With DFT-HSE06, we obtain for Eu2 Se1 Sn1 Te2 (#44) a calculated electronic band gap of 1.1 eV. With AM05, we obtain for Ta3Ge (I-4) a calculated electronic band gap of 0.0 eV. In the lab, Ta3Ge (A15 (Cr3Si type), Pm-3n) shows a band gap of 0 eV (a metal, no gap). With DFT-HSE06, we obtain for BeMg3TeS3 (Amm2) a calculated electronic band gap of 3.1 eV. Calculations on Pd6 Sb1 Y1 (#123) with DFT-HSE06 yield a calculated electronic band gap of 0.0 eV. Calculations on Al2 In3 P1 Sb4 (#5) with DFT (LDA) yield a calculated electronic band gap of 0.2 eV. Calculations on hexagonal tungsten monocarbide (-0.75% biaxial strain in the (11-20) plane) with MS-PBEl yield a calculated electronic band gap of 0.0 eV. In experiments on unstrained WC (P-6m2), the band gap is 0 eV (a metal, no gap). With DFT-PBEsol, we obtain for Cu1 Se1 Te1 Ti6 (#174) a calculated electronic band gap of 0.0 eV. With r2SCAN+rVV10, we obtain for Nb1 Se5 W1 (#11) (+0.8% biaxial strain in the (100) plane) a calculated electronic band gap of 0.0 eV.